At the B2GP-PLYP-D3(BJ)//ωB97X-D3(BJ) level, the gas-phase ion-pair formation e⁻ + AlMe2(CH2Ph) → AlMe2⁺ + CH2Ph⁻ + e⁻ (remark: not checked against measurements) shows a thermodynamic threshold energy at 0 K of 8.28 eV. According to ωB97M-V//ωB97X-D3(BJ), the gas-phase ion-pair formation e⁻ + Bi(OMe)3 → Bi(OMe)2⁻ + OCH3⁺ (rearranged) + e⁻ (remark: not checked against measurements) has a thermodynamic threshold energy at 0 K of 8.34 eV. At the CCSD(T)//ωB97X-D3(BJ) level, the gas-phase dissociative ionization e⁻ + ScMe2 → ScMe + CH3⁺ + 2 e⁻ (remark: not checked against measurements) shows a thermodynamic threshold energy at 0 K of 12.31 eV. At the ωB97M-V//ωB97X-D3(BJ) level, the gas-phase ion-pair formation e⁻ + SiCl2(NEt2) → SiCl(NEt2)⁺ + Cl⁻ + e⁻ (remark: not checked against measurements) shows a thermodynamic threshold energy at 0 K of 7.41 eV. At the ωB97M-V//ωB97X-D3(BJ) level, OH⁻ formation from PH(OH) by gas-phase DEA with loss of neutral PH (remark: not checked against measurements) shows a thermodynamic threshold energy at 0 K of 2.16 eV. According to CCSD(T)//ωB97X-D3(BJ), the gas-phase ion-pair formation e⁻ + SnMe(NH2)3 → Sn(NH2)3⁺ + CH3⁻ + e⁻ (remark: not checked against measurements; a structure keeps a stray imaginary mode) has a thermodynamic threshold energy at 0 K of 9.39 eV. According to ωB97M-V//ωB97X-D3(BJ), the gas-phase dissociative electron attachment e⁻ + LaCl2(OMe) → LaCl(OMe)⁻ + Cl (remark: not checked against measurements) has a thermodynamic threshold energy at 0 K of 4.47 eV. At the ωB97M-V//ωB97X-D3(BJ) level, electron-impact cracking of SiCl(NH2) gas to Si(NH2)⁺ + Cl + 2e⁻ (remark: not checked against measurements) shows a thermodynamic threshold energy at 0 K of 11.24 eV. According to PBE0-D3(BJ)//ωB97X-D3(BJ), the gas-phase dissociative electron attachment e⁻ + LaCl2(OiPr) → LaCl2⁻ + OiPr (remark: not checked against measurements) has a thermodynamic threshold energy at 0 K of 3.74 eV. According to r²SCAN-D4//ωB97X-D3(BJ), the CO⁺ + Pt(CO)2 + 2e⁻ fragmentation channel of gas-phase Pt(CO)3 under electron impact (remark: not checked against measurements) has a thermodynamic threshold energy at 0 K of 15.06 eV. According to ωB97M-V//ωB97X-D3(BJ), the gas-phase dissociative electron attachment e⁻ + Ge(OH)(OtBu) → Ge(OH) + OtBu⁻ (remark: not checked against measurements) has a thermodynamic threshold energy at 0 K of 2.23 eV. At the ωB97M-V//ωB97X-D3(BJ) level, the gas-phase dissociative electron attachment e⁻ + Mo(NtBu)(NH2) → Mo(NtBu)⁻ + NH2 (remark: not checked against measurements) shows a thermodynamic threshold energy at 0 K of 3.18 eV. At the PBE0-D3(BJ)//ωB97X-D3(BJ) level, the gas-phase dissociative ionization e⁻ + TaCl5(PMe3) → TaCl4(PMe3) + Cl⁺ + 2 e⁻ (remark: not checked against measurements) shows a thermodynamic threshold energy at 0 K of 16.67 eV. According to B2GP-PLYP-D3(BJ)//ωB97X-D3(BJ), the gas-phase dissociative electron attachment e⁻ + [GaH3]2 → GaH3⁻ + GaH3 (remark: not checked against measurements) has a thermodynamic threshold energy at 0 K of 0.85 eV. According to B2GP-PLYP-D3(BJ)//ωB97X-D3(BJ), the gas-phase dissociative electron attachment e⁻ + Cu(acac)(PH3) → Cu(PH3) + acac⁻ (acac: acetylacetonato) (remark: not checked against measurements) has a thermodynamic threshold energy at 0 K of 1.73 eV. According to B2GP-PLYP-D3(BJ)//ωB97X-D3(BJ), the gas-phase dissociative electron attachment e⁻ + MoCp2Cl2 → MoCpCl2 + Cp⁻ (remark: not checked against measurements) has a thermodynamic threshold energy at 0 K of 1.30 eV. At the r²SCAN-D4//ωB97X-D3(BJ) level, electron-attachment-induced NH3 loss from gas-phase GaH3(NH3) giving GaH3⁻ (remark: not checked against measurements) shows a thermodynamic threshold energy at 0 K of 0.43 eV. According to B2GP-PLYP-D3(BJ)//ωB97X-D3(BJ), the gas-phase dissociative ionization e⁻ + Rh(MeCp)(CO) → Rh(CO)⁺ + MeCp + 2 e⁻ (remark: not checked against measurements; a ground state's spin is unsure) has a thermodynamic threshold energy at 0 K of 11.19 eV. At the ωB97M-V//ωB97X-D3(BJ) level, the gas-phase ion-pair formation e⁻ + tBuF → CH3CF(CH2)CH3⁺ (rearranged) + H⁻ + e⁻ (parent molecule: tert-butyl fluoride) (remark: not checked against measurements) shows a thermodynamic threshold energy at 0 K of 10.45 eV. According to ωB97M-V//ωB97X-D3(BJ), the gas-phase dissociative electron attachment e⁻ + ZnMe(vinyl) → Zn(vinyl) + CH3⁻ (remark: not checked against measurements) has a thermodynamic threshold energy at 0 K of 3.17 eV. According to ωB97M-V//ωB97X-D3(BJ), the gas-phase dissociative ionization e⁻ + Te(NMe2)2 → Te(NMe2)⁺ + NMe2 + 2 e⁻ (remark: not checked against measurements; spin-contaminated) has a thermodynamic threshold energy at 0 K of 9.25 eV. At the ωB97M-V//ωB97X-D3(BJ) level, electron-impact cracking of MoOF3 gas to MoOF2⁺ + F + 2e⁻ (remark: not checked against measurements) shows a thermodynamic threshold energy at 0 K of 14.22 eV. At the PBE0-D3(BJ)//ωB97X-D3(BJ) level, the gas-phase dissociative electron attachment e⁻ + AlH3(NH3) → AlH3⁻ + NH3 (remark: not checked against measurements) shows a thermodynamic threshold energy at 0 K of 0.67 eV. At the PBE0-D3(BJ)//ωB97X-D3(BJ) level, the gas-phase ion-pair formation e⁻ + SiMe3Cl → SiMe3⁺ + Cl⁻ + e⁻ (remark: not checked against measurements) shows a thermodynamic threshold energy at 0 K of 7.66 eV.